First-principles data

We ran r²SCAN on Ta2VMo (space group P4/mmm) and found that its N(EF) with SOC is 0.97 per eV per atom.

We ran r²SCAN on YAuGe (space group Imm2) and found that its N(EF) with SOC is 0.46 per eV per atom.

We ran r²SCAN on Hf2MnCo (space group Fm-3m) and found that its N(EF) with SOC is 0.34 per eV per atom and its atomization energy per atom with SOC is 5.18 eV atom⁻¹.

When ordered BaSb0.5As0.5 (space group Cm) is calculated with r2SCAN+rVV10, the N(EF) with SOC is 0.03 per eV per atom.